We ran r²SCAN+rVV10 on a free-standing (001) slab of polar orthorhombic (Pca21) ZrO2 with 6 cation layers (polar axis c, 1×2 cell, with 2 × (OH⁻ added on the positive face and H⁺ added on the negative face), doped with 2 N for O and 1 O vacancy per 53 Å² cell, dopants in the outermost cation layer at the polarization's negative face) (remark: not checked against measurements) and found that its energy to dissolve nitrogen, consuming NH3 and producing H2O is 2.016 eV per N.

When a free-standing (001) film of 6 cation layers cut from polar orthorhombic (Pca21) HfO2 (polar axis c, 1×2 cell, with 2 × (OH⁻ added on the positive face and H⁺ added on the negative face), doped with 1 N for O and 1 F for O per 52 Å² cell, dopants in the middle layers) is calculated with r²SCAN on r²SCAN+rVV10 geometries (remark: not checked against measurements), the solution energy (taking up HF and NH3 and giving off H2O) is 1.793 eV per N.

We ran r²SCAN+rVV10 on a free-standing (001) slab of polar orthorhombic (Pca21) Hf0.5Zr0.5O2 with 6 cation layers (polar axis c, Hf and Zr in alternate planes, 1×2 cell, with 2 × (OH⁻ added on the positive face and H⁺ added on the negative face), doped with 2 N for O and 1 O vacancy per 53 Å² cell, dopants in the outermost cation layer at the polarization's positive face) (remark: not checked against measurements; includes a lasting rearrangement of the host) and found that its energy to dissolve nitrogen, consuming NH3 and producing H2O is 2.301 eV per N.